Within HSE06-D3(BJ)//r2SCAN+rVV10, the reaction Ru(tmm)(CO)3 → Ru(tmm)(CO)2* + CO (Ru(tmm)(CO)3 = tricarbonyl(trimethylenemethane)ruthenium) at a full inhibitor layer of (dimethylamino)trimethylsilane (bound by SiMe3(NMe2) + H* → SiC3H9* + C2H7N; 2.7 per nm²) on Mo native oxide, modeled as a-MoO<sub>3</sub> with 4.1 OH/nm² (slab cell with a surface area of 1.46 nm²) (remark: not checked against measurements; one patch of a glass that a learned potential made) is found to have a ΔE<sub>TS</sub> = E<sub>TS</sub>(with inhibitor) − E<sub>TS</sub>(without inhibitor), best site on each surface of 0.47 eV.